DFT (PBEsol) gives the (001) monoclinic Cr2CoSe4 surface [C2/m] (film thickness 16.3 Å) an electronic density of states near the Fermi level (within about 0.2 eV) of 0.666 states/eV per atom, a spin polarisation near the Fermi level of 33.86 % and a maximum local spin moment of 2.835 μB.
hybrid DFT (HSE06) predicts that a (110) thin film of InZnY2 (ca. 10 Å thick, outermost indium exchanged for tin) has an electronic density of states near the Fermi level (within about 0.2 eV) of 0.370 states/eV per atom.
DFT (r2SCAN) predicts that YTiGe [I4/mmm] has an electronic density of states near the Fermi level (within about 0.2 eV) of 0.449 states/eV per atom, a spin polarisation near the Fermi level of 38.14 % and a maximum local spin moment of 1.086 μB.
rMS-RPBEl gives the (010) monoclinic SnPt2SrAs surface [P21/m] (film thickness 4.5 Å) an electronic density of states near the Fermi level (within about 0.2 eV) of 0.428 states/eV per atom.
hybrid DFT (HSE06) predicts that the (11-20) surface of Pd3Ge4 [R-3m] (7.9 Å film) has an electronic density of states near the Fermi level (within about 0.2 eV) of 0.359 states/eV per atom.
vdW-DF3-opt2 predicts that the (100) monoclinic AgCa5 surface [C2/m] (film thickness 12.1 Å) (remark: doubtful) has an electronic density of states near the Fermi level (within about 0.2 eV) of 1.286 states/eV per atom.
hybrid DFT (HSE06) predicts that the (001) orthorhombic MoHfGe surface [Pnma] (film thickness 12.4 Å) has an electronic density of states near the Fermi level (within about 0.2 eV) of 0.415 states/eV per atom.
DFT (PBEsol) predicts that rhombohedral Ga2Zn2Ca2Sr [R-3m] has an electronic density of states near the Fermi level (within about 0.2 eV) of 0.397 states/eV per atom, a Voigt–Reuss–Hill shear modulus of 26.21 GPa, an E_VRH of 62.86 GPa, an elastic constant C11 of 93.87 GPa, an elastic constant C12 of 21.64 GPa and an elastic constant C13 of 21.96 GPa.
DFT-LDA gives a 2D sheet of monoclinic VTaSnS6 [Cm] (1L) an electronic density of states near the Fermi level (within about 0.2 eV) of 0.497 states/eV per atom, a spin polarisation near the Fermi level of 48.69 % and a maximum local spin moment of 1.296 μB.
DFT (PBEsol) gives the (010) monoclinic Al4Cu5Ni surface [Cm] (film thickness 8.1 Å) an electronic density of states near the Fermi level (within about 0.2 eV) of 0.418 states/eV per atom.
hybrid DFT (HSE06) predicts that the (11-20) rhombohedral Ni3Pd surface [R-3m] (film thickness 6.4 Å) has an electronic density of states near the Fermi level (within about 0.2 eV) of 0.199 states/eV per atom, a spin polarisation near the Fermi level of 28.10 % and a maximum local spin moment of 1.220 μB.
HISS gives the (11-20) surface of Sc4InGaN2 [P-6m2] (8.0 Å film) an electronic density of states near the Fermi level (within about 0.2 eV) of 0.434 states/eV per atom.